First-principles data

Ag2Pt3IrSe8 (R-3m, No. 166) was studied in r²SCAN+rVV10, where its shear modulus of elasticity equals 23 GPa and its Young's modulus E equals 64 GPa.

Y6UO12 (R-3) was studied in HSE, where its calculated minimum direct energy gap equals 3.80 eV and its calculated energy gap including spin-orbit interaction equals 3.64 eV.